TiAuZnGa [Pmmm]
functional: SG4
density of electronic states g(E) within roughly 0.2 eV on either side of the Fermi level: 0.549 states/eV per atom
average band velocity magnitude at EF: 4.465 10⁵ m/s